Simulation summary

We ran LDA on the ordered PbS0.5Se0.5(110) surface (No. 123) (film thickness 12.0 Å) (remark: doubtful: it includes the strain energy of another functional's geometry) and found that its γ_surf is 0.35 J m-2.
When a neutral Ge vacancy defect in rutile germanium(IV) oxide (24-atom supercell, O-rich conditions) is calculated with PBEsol (remark: doubtful), the defect formation energy is 6.46 eV.
We ran PBEsol on the ZrTi2N3(10-10) surface (No. 164) (film thickness 10.6 Å) and found that its vacuum work function is 4.00 eV.
We ran PBE+D3(BJ) on a neutral Te vacancy defect in TaNbSe2Te2 (No. 187) (24-atom supercell) (remark: doubtful) and found that its D(E) averaged from about 0.4 eV below to about 0.4 eV above EF is 0.698 states/eV per atom.
We ran r2SCAN on the NiCuAl(010) surface (No. 44) (film thickness 8.3 Å) and found that its D(E) averaged from about 0.2 eV below to about 0.2 eV above EF is 0.487 states/eV per atom.
We ran PBE on Ir3Pd (No. 221) and found that its mass per unit volume is 19.35 g/cc, its mean nearest-neighbour (NN) spacing is 2.747 angstrom, its lattice parameter along the a axis is 3.885 angstrom, its average distance from Pd to its 12 nearest neighbors is 2.747 angstrom and its average distance from Ir to its 12 nearest neighbors is 2.747 angstrom.
When Ag substituting for W in ZrWMo2Si4 (No. 25) (substituted fraction x = 1/4) is calculated with r2SCAN, the D(E) averaged from about 0.4 eV below to about 0.4 eV above EF is 0.463 states/eV per atom.
When ZrSSe (No. 156) is calculated with GLLB-SC, the conduction-band effective mass is 0.59 mₑ.
When HfSnSe4 (P2/m) is calculated with r2SCAN, the D(E) averaged from about 0.4 eV below to about 0.4 eV above EF is 0.163 states/eV per atom.
When the BeZn2S2Se(010) surface (No. 44) (film thickness 5.6 Å) is calculated with PBE0@PBE, the EA is 2.78 eV.
When As substituting for Te in KLiTe (P4/nmm) (under -1% of biaxial strain in the (001) plane, 1 in 8) is calculated with PBE, the substitution energy E_sub is 2.42 eV.
We ran PBE on the (001) surface of rock-salt ScN (Fm-3m) (4.5 Å film) and found that its VBM depth below vacuum is 3.35 eV.
When BaCu2PAs (No. 107) is calculated with r2SCAN (remark: doubtful: it includes the strain energy of another functional's geometry), the formation energy is -0.60 eV atom⁻¹.
We ran r2SCAN on the Fe3Co2(0001) surface (No. 166) (film thickness 8.2 Å) (remark: doubtful: it includes the strain energy of another functional's geometry) and found that its γ_surf is 2.91 J m-2.
We ran r2SCAN+D3(BJ)-ATM on Y substituting for Th in ThSbTe (No. 129) (substituted fraction x = 1/8) (remark: doubtful: it includes the strain energy of another functional's geometry) and found that its substitution energy E_sub is -0.51 eV.
We ran PBE+D3(BJ) on a two-dimensional structure of ordered InTe0.5Se0.5 (No. 8) (2-layer-thick film) (remark: doubtful) and found that its VBM depth below vacuum is 5.19 eV.
We ran r2SCAN on TiV3O8 (No. 71) and found that its net spin moment is 0.25 μB per atom.
When the (11-20) surface of Zn2SSe (R3m) (7.8 Å film) is calculated with LDA, the EA is 3.77 eV.
When the 15R-zinc monosulfide(11-20) surface (film thickness 3.8 Å) is calculated with LDA (remark: doubtful: it includes the strain energy of another functional's geometry), the γ_surf is 0.53 J m-2.
We ran PET-OMat-S+D3(BJ) (machine-learned potential) on a neutral Ga interstitial in ordered GaTe0.5S0.5 (No. 187) (biaxial ε∥ = +1.5%, (0001) plane in the ordered lattice's basis, cell size 32 atoms, μi at pure-element values) and found that its defect formation energy is 0.76 eV.
When PtCuAl4 (No. 67) is calculated with PBEsol, the formation energy is -0.42 eV atom⁻¹.
When Rb2KAsCl6 (Fm-3m) is calculated with r2SCAN, the directionally averaged hole effective mass (harmonic mean) is 1.646 mₑ.
We ran PBE+D3(BJ) on In2PBr (No. 31) and found that its conduction-band effective mass is 0.32 mₑ.
We ran PBE on the Au3In2Bi(010) surface (No. 12) (film thickness 10.8 Å) and found that its vacuum work function is 4.10 eV.
When the (100) surface of Pd2GeSi (P21) (14.8 Å film) is calculated with PBEsol, the vacuum work function is 4.64 eV.
When the cubic indium mononitride(110) surface (film thickness 8.8 Å) is calculated with LDA, the γ_surf is 1.65 J m-2.
When the tetragonal platinous sulfide(101) surface (film thickness 6.0 Å) is calculated with WC (remark: doubtful: it includes the strain energy of another functional's geometry), the γ_surf is 0.85 J m-2.
We ran r2SCAN+D3(BJ) on a sheet of Bi2InSbTe6 (Pm) (1 layer) and found that its cleaving energy is 0.32 J m-2.
We ran PBE+D3(BJ) on a two-dimensional structure of 2H-tantalum disulphide (No. 194) (5-layer-thick film) and found that its D(E) averaged from about 0.2 eV below to about 0.2 eV above EF is 0.734 states/eV per atom.
When the Sc2AlN3(010) surface (No. 71) (film thickness 8.9 Å) is calculated with PBE, the mean nearest-neighbour (NN) spacing is 2.127 angstrom, the z_max − z_min of the slab's atomic positions is 6.661 angstrom and the shortest nearest-neighbor distance is 2.074 angstrom.
When the PtNiGe2(010) surface (No. 11) (film thickness 3.6 Å) is calculated with LDA, the calculated band gap is 0.00 eV.
We ran MACE-MPA-0 (machine-learned potential) on the TaW2CN2(010) surface (No. 38) (film thickness 17.6 Å) and found that its γ_surf is 2.24 J m-2.